SnCa<sub>2</sub>Te<sub>3</sub> (Immm) | r2SCAN+rVV10 shifted to the HSE06 gap | real refractive index (589 nm) 2.97
NiC<sub>8</sub>H<sub>12</sub>S<sub>4</sub> (P-1) | r2SCAN+rVV10 shifted to the HSE06 gap | real refractive index (589 nm) 1.47
C<sub>18</sub>H<sub>14</sub>O<sub>2</sub>S<sub>2</sub> (P-1) | r2SCAN+rVV10 shifted to the HSE06 gap | real refractive index (589 nm) 1.42
MnAgRbCl<sub>5</sub> (C2/c) | r2SCAN+U+rVV10 shifted to the HSE06 gap | real refractive index (589 nm) 1.23
TiFeKS<sub>3</sub> (Cmcm) | r2SCAN shifted to the HSE06 gap | real refractive index (589 nm) 1.96
RaF4 (R-3m) | r2SCAN shifted to the HSE06 gap | n<sub>o</sub>(589 nm) 1.53 | index of refraction for c-polarized light (589 nm) 3.92
Cu<sub>2</sub>AgNaF<sub>8</sub> (I-4) | r2SCAN shifted to the HSE06 gap | real refractive index (589 nm) 1.04
K3Ca2RhO6 (C2/m) | r2SCAN shifted to the HSE06 gap | real refractive index (589 nm) 1.26
Ba5TaN4F2 (Amm2) | r2SCAN shifted to the HSE06 gap | real part of the refractive index for E ∥ a at 589 nm 2.28 | refractive index along the b axis at 589 nm 2.32 | index of refraction for c-polarized light (589 nm) 1.92
Ca2VWO6 (I4/m) | r2SCAN+U shifted to the HSE06 gap | n<sub>o</sub>(589 nm) 2.84 | index of refraction for c-polarized light (589 nm) 5.60
GaNiTeO<sub>6</sub> (P-31c) | r2SCAN+U shifted to the HSE06 gap | real refractive index (589 nm) 1.31
KNa2CeCl8 (P2/m) | r2SCAN+rVV10 shifted to the HSE06 gap | real refractive index (589 nm) 1.66
CaBiB<sub>2</sub>O<sub>6</sub> (R-3) | r2SCAN shifted to the HSE06 gap | n<sub>o</sub>(589 nm) 3.25 | index of refraction for c-polarized light (589 nm) 2.11
TcCuTlF<sub>6</sub> (P312) | r2SCAN shifted to the HSE06 gap | real refractive index (589 nm) 1.18
MoTiAgO6 (P1, #1) | r2SCAN shifted to the HSE06 gap | real refractive index (589 nm) 2.00
CaAgW2O8 (P-1) | r2SCAN shifted to the HSE06 gap | real refractive index (589 nm) 1.91